tetragonal Ti$_{2}$Ru$_{4}$SnGe (P4/mmm)
functional: r2SCAN
enthalpy of mixing ΔH$_{mix}$ from the Fm$\bar{3}$m end members TiRu$_{2}$Ge and TiRu$_{2}$Sn: 15.35 meV atom⁻¹